DFT results

compound, symmetry, system, functional, remark, ballistic conductance [G₀], ballistic conductance per cross-sectional area [×10¹⁵ S/m²], ratio to the bulk's ballistic conductance per area, ratio to the bulk's conductivity (at the same constant relaxation time)
rhodium monosilicide (RhSi), "Pnma, No. 62", "unsupported Ø 0.43 nm nanowire with [100] axial orientation, made, periodic Rh3Si3 cell of 6 atoms, current parallel to the wire, at 300 K", PBEsol on rescaled r2SCAN geometries, not checked against measurements; partly reconstructed from the ideal cut, 1.00, 0.528, 4.42, 11.5